First-principles data

TaLuN2O (#46) | optB86b-vdW (remark: doubtful: it includes the strain energy of another functional's geometry) | E_f -2.08 eV/atom